Computed values

Q: What does optB88-vdW give for a (10-11) slab of Ni3Cu2 (space group R-3m) (t_film = 4.3 Å)?
A: The density of states within about 0.2 eV of the Fermi energy is 1.328 states/eV per atom, the spin polarization near EF is -73.72 % and the maximum local spin moment is 0.695 μ_B.

Q: What does r2SCAN give for a (10-10) slab of Sc3Ru2NiSn3 (around 13 Å in thickness, indices relative to the ordered structure's axes)?
A: The density of states within about 0.2 eV of the Fermi energy is 0.786 states/eV per atom.

Q: What does LDA (VWN) give for Sc2Ru3In (space group Cmmm)?
A: The density of states within about 0.2 eV of the Fermi energy is 0.968 states/eV per atom.

Task: estimate the WC result for a (1 0 0) slab of LaNiAgSi2 (space group P4/nmm) (t_film = 6.3 Å) (remark: doubtful).
Answer: density of states within about 0.2 eV of the Fermi energy 0.734 states/eV per atom